DFT results

* parallel bilayer of Sb2Te3 in AbCaB AbCaB stacking, sites lettered from the bottom, anions in capitals: r2SCAN+rVV10 (remark: not checked against measurements) energy relative to AbCaB CaBcA stacking 24.24 meV per unit cell